Calculated properties

[r²SCAN+D3(BJ)-ATM] YLuGa2Te6 (Cm): hole mass (harmonic mean over directions) = 0.350 m_e, energy of mixing from LuGaTe3 and YGaTe3 in the Cmc21 structure = 0.414 meV/atom
[DFT-PBEsol] AlGa4N5 (I4/m): hole mass (harmonic mean over directions) = 0.573 m_e, shear modulus (Hill average) = 164.0 GPa, Young's modulus (Hill average) = 400.3 GPa, elastic constant C11 = 416.2 GPa, elastic constant C12 = 125.3 GPa
[DFT-PBEsol] BaSrZnTeO6 (Cm) (remark: doubtful: two programs disagree under PBEsol): hole mass (harmonic mean over directions) = 1.434 m_e
[DFT-HSE06] BaSr3Cl4I4 (I4mm) (remark: doubtful): hole mass (harmonic mean over directions) = 0.631 m_e
[DFT-HSE06] AlGa3O4F4 (P-6m2): hole mass (harmonic mean over directions) = 2.329 m_e, shear modulus (Hill average) = 71.76 GPa, Young's modulus (Hill average) = 188.6 GPa, elastic constant C11 = 283.8 GPa, elastic constant C12 = 178.3 GPa, elastic constant C13 = 44.65 GPa
[DFT-r2SCAN] Cs2SnCl4Br2 (C2/m) (remark: doubtful): hole mass (harmonic mean over directions) = 2.291 m_e
[rVV10] La4Se3OAt4 (Cm): hole mass (harmonic mean over directions) = 0.782 m_e
[mBJ] CaZn3SeTe3 (R3m): hole mass (harmonic mean over directions) = 0.490 m_e
[DFT (LDA)] BiInSe3 (P2_1/m): hole mass (harmonic mean over directions) = 0.417 m_e
[DFT-PBEsol] NaSnAs (P3m1): hole mass (harmonic mean over directions) = 0.412 m_e, shear modulus (Hill average) = 16.38 GPa, Young's modulus (Hill average) = 41.39 GPa, elastic constant C11 = 70.50 GPa, elastic constant C12 = 19.82 GPa
[r²SCAN+D4] Al5P3As2 (R3m): hole mass (harmonic mean over directions) = 0.380 m_e
[DFT-HSE06] In4P3Sb (Pmm2) (remark: doubtful): hole mass (harmonic mean over directions) = 0.135 m_e
[DFT (LDA)] Cd3PbSTe3 (P3m1): hole mass (harmonic mean over directions) = 0.329 m_e
[DFT-PBEsol] KRhSSe (R3m): hole mass (harmonic mean over directions) = 1.320 m_e, shear modulus (Hill average) = 31.32 GPa, Young's modulus (Hill average) = 80.72 GPa, elastic constant C11 = 125.5 GPa, elastic constant C12 = 49.87 GPa
[DFT-PBEsol] KNa2N9 (C2/m): hole mass (harmonic mean over directions) = 2.314 m_e, shear modulus (Hill average) = 5.90 GPa, Young's modulus (Hill average) = 16.28 GPa, highest zone-centre vibration of the computed cell = 2161 cm⁻¹, energy of mixing from KN3 and NaN3 in the R-3m structure = 4.088 meV/atom, Poisson's ratio (Hill average) = 0.379
[DFT-PBEsol] Li2TiSe3 (Imm2) (remark: doubtful): hole mass (harmonic mean over directions) = 1.397 m_e
[r²SCAN-L] Cd4Be2STe5 (P3m1): hole mass (harmonic mean over directions) = 0.315 m_e
[DFT-PBEsol] KRbMg2Ag2Te4 (C222) (remark: doubtful): hole mass (harmonic mean over directions) = 0.800 m_e
[vdW-DF-cx] LiHfPdAl (F-43m): hole mass (harmonic mean over directions) = 0.664 m_e, shear modulus (Hill average) = 71.54 GPa, Young's modulus (Hill average) = 180.1 GPa, elastic constant C11 = 178.5 GPa, elastic constant C12 = 97.51 GPa
[GAM] RbAgTe (P6_3/mmc): hole mass (harmonic mean over directions) = 0.138 m_e, shear modulus (Hill average) = 11.00 GPa, Young's modulus (Hill average) = 27.59 GPa, elastic constant C11 = 47.48 GPa, elastic constant C12 = 18.37 GPa
[DFT-PBEsol] Ag2AuGaF6 (C2/m) (remark: doubtful): hole mass (harmonic mean over directions) = 2.182 m_e
[AM05] Ga3Al3P4Sb2 (Pmm2): hole mass (harmonic mean over directions) = 0.272 m_e
[DFT (LDA)] Y2H2ClI3 (P3m1): hole mass (harmonic mean over directions) = 1.207 m_e, shear modulus (Hill average) = 19.06 GPa, Young's modulus (Hill average) = 47.59 GPa, elastic constant C11 = 108.5 GPa, elastic constant C12 = 25.65 GPa
[SCAN] Cs2Y2S3Te (P3m1): hole mass (harmonic mean over directions) = 0.496 m_e
[MS0] La2Zr2O5Te2 (I4/mmm): hole mass (harmonic mean over directions) = 0.506 m_e
[DFT-r2SCAN] MgZnSi2O6 (I222): hole mass (harmonic mean over directions) = 2.455 m_e, highest zone-centre vibration of the computed cell = 1129 cm⁻¹, energy of mixing from ZnSiO3 and MgSiO3 in the Ibam structure = -3.148 meV/atom
[r²SCAN+D3(BJ)] BiRhI6 (C2): hole mass (harmonic mean over directions) = 1.736 m_e
[DFT-PBEsol] Zn2SiO4 (zinc orthosilicate) (Pbam): hole mass (harmonic mean over directions) = 1.156 m_e, shear modulus (Hill average) = 71.46 GPa, Young's modulus (Hill average) = 189.9 GPa, Poisson's ratio (Hill average) = 0.329, longitudinal speed of sound in a polycrystal = 6.951 km/s
[DFT-PBEsol] Mg2SnSiN4 (I-4): hole mass (harmonic mean over directions) = 1.066 m_e, shear modulus (Hill average) = 76.20 GPa, Young's modulus (Hill average) = 195.7 GPa, elastic constant C11 = 225.4 GPa, elastic constant C12 = 101.7 GPa
[DFT-PBEsol] Y3Sc2In2N7 (I4/mmm) (remark: doubtful: the gap is so narrow that the bands may be inverted): hole mass (harmonic mean over directions) = 0.374 m_e
[DFT-PBEsol] LiNbIrIn (F-43m): hole mass (harmonic mean over directions) = 0.250 m_e, shear modulus (Hill average) = 76.26 GPa, Young's modulus (Hill average) = 199.0 GPa, elastic constant C11 = 234.3 GPa, elastic constant C12 = 137.8 GPa
[DFT-HSE06] K3VS2Se2 (Cmm2) (remark: doubtful): hole mass (harmonic mean over directions) = 7.486 m_e